First-principles data

When YCoIn5 (P4/mmm, #123) is calculated with DFT (PBEsol), the N(E) within ~0.2 eV of EF is 0.344 states/eV per atom.
We ran DFT (PBEsol) on ZrRhAl5 (P4/mmm, #123) (-2.4% biaxial strain in (100), no Poisson relaxation) and found that its N(E) within ~0.2 eV of EF is 0.319 states/eV per atom, its strain energy is 20.15 meV per atom and its ⟨σ∥⟩ (tension positive) is -8.333 GPa.
When MoReS4 (P-6m2, #187) (external pressure of 1.5 GPa) is calculated with DFT-LDA, the N(E) within ~0.2 eV of EF is 0.623 states/eV per atom and the highest spin moment of any atom is 0.000 Bohr magnetons.
We ran TPSS on YFe2GeP (I4mm) (-2.4% uniaxial strain along [110]) and found that its N(E) within ~0.2 eV of EF is 0.600 states/eV per atom.
We ran B3PW91 on SrSnSb2O8 (C2/m, #12) and found that its calculated min. direct gap is 3.666 eV.
We ran DFT-LDA on ordered NiSe1.5S0.5 (C2/m, #12) and found that its N(E) within ~0.4 eV of EF is 0.492 states/eV per atom.
When BaTiO3 (Amm2) is calculated with WC, the reciprocal of the direction-averaged inverse hole effective mass is 1.380 m_e.
When Ag12In3Au (Fmm2, #42) is calculated with AM05 (remark: doubtful: the average over energy may be far from the value at the Fermi level itself, and can even change the other way), the N(E) within ~0.4 eV of EF is 0.286 states/eV per atom.
When ordered SnSe0.5Te0.5 (Pmn2_1, #31) (using the Ge2SeTe cell parameters) is calculated with HSE06 hybrid DFT, the calculated bandgap energy is 0.00 eV.
When BeHg3S2Te2 (R3m, #160) is calculated with r2SCAN meta-GGA, the E_form is -0.28 eV per atom.
When β-diarsenic tritelluride (R-3m, #166) (uniaxially strained by +0.8% along [0001]) is calculated with rev-vdW-DF2, the strain energy is 0.157 meV per atom and the applied uniaxial stress (σ > 0 for tension) is 0.241 GPa.
When Co3NiAl6 (Amm2) is calculated with HISS, the magnetic moment is 0.31 μB per atom.